Calculated properties

HfO2 (Pbca, no. 61), neutral O self-interstitial (O_{i}), supercell size: 24 atoms, chemical potential limit: O-rich
functional: SevenNet-0 (machine-learned potential)
formation energy: 1.29 eV

alpha-BiB3O6 (C2), neutral O vacancy (site 2 of 3), 30-atom cell, from the pure elements
functional: PBE
formation energy: 4.64 eV

LaAlSi (I41md, no. 109), neutral Al-on-La antisite defect (Al_{La}), supercell size: 30 atoms, reference: pure elements
functional: MS2
remark: doubtful: it includes the strain energy of another functional's geometry
formation energy: 4.05 eV

BaSr2Ti3O9 (Cmmm, no. 65), neutral missing O atom (v_{O}) (site 2 of 4), supercell size: 30 atoms, reference: pure elements
functional: MACE-MPA-0 (machine-learned potential)
formation energy: 5.06 eV

PtPdSi (P31m, no. 157), neutral missing Si atom (v_{Si}) (next to 6 Pd and 3 Pt), supercell size: 27 atoms, reference: pure elements
functional: LDA
remark: doubtful: it includes the strain energy of another functional's geometry
formation energy: 3.75 eV

Ni4InSb (P-6m2, no. 187), neutral missing Ni atom (v_{Ni}) (next to 2 In, 6 Ni and 3 Sb), supercell size: 36 atoms, reference: pure elements
functional: PET-OMat-S (machine-learned potential)
formation energy: -0.22 eV

ordered GeS0.5Te0.5 (Cm, no. 8), neutral S-on-Ge antisite defect (S_{Ge}) (next to 2 S and 1 Te), supercell size: 36 atoms, reference: pure elements
functional: RPBE
remark: doubtful: it includes the strain energy of another functional's geometry
formation energy: 1.08 eV

CuAl2SiN4 (P-6m2), neutral Al-on-Si antisite, 32-atom cell, from the pure elements
functional: PET-MAD-S 1.6 (machine-learned potential)
formation energy: -0.34 eV